When Hf4Al3 (space group #191) is calculated with r2SCAN+rVV10, the bulk modulus is 124 GPa. When BaCu3Si2 (space group C2/m) is calculated with r2SCAN, the D_calc is 5.97 g cm⁻³, the energy above the convex hull of competing phases is 66 meV per atom, the crystal binding energy relative to isolated atoms is 4.08 eV/atom and the Fermi-level density of states is 0.41 per eV per atom. We ran r2SCAN on Ti2ZnN (space group R-3m) and found that its magnetic moment is 0.00 μB per atom. We ran r2SCAN on the (01-11) surface of SrPbLa8Si6O26 (space group P3) and found that its surface formation energy is 1.17 J/m². When Cd2SnAs4 (space group #62) is calculated with r2SCAN, the heat of formation is -0.16 eV/atom. When Ag2S3 (space group #43) is calculated with r2SCAN+rVV10, the flatness of the crystal's equilibrium form is 1.11. When the (001) facet of Na2CdSnS4 (space group #121) is calculated with r2SCAN+rVV10, the valence band maximum below the vacuum level is 3.55 eV. When the (111) facet of RuZn16Sn15As24N8 (space group #1) is calculated with r2SCAN, the surface formation energy is 0.69 J/m². When the (100) facet of YAlSe3 (space group #14) is calculated with r2SCAN, the valence band maximum below the vacuum level is 6.66 eV. We ran r2SCAN on Cu2BeSiTe4 (space group #121) and found that its magnetic moment is 0.00 μB per atom. We ran RPBE on the (01-12) facet of TiVO3 (space group #148) and found that its oxygen adsorption energy calculated with the RPBE functional is -0.81 eV, its chlorine adsorption energy calculated with the RPBE functional is -1.40 eV and its DFT-RPBE ΔΔE_ads(O − Cl) is 0.59 eV. When Sn3(P2O7)2 (space group #14) is calculated with HSE06, the calculated direct gap E_g^dir is 4.98 eV, the calculated electronic band gap E_g with SOC included is 4.92 eV, the D_calc is 3.70 g cm⁻³ and the energy above the convex hull of competing phases is 35 meV per atom.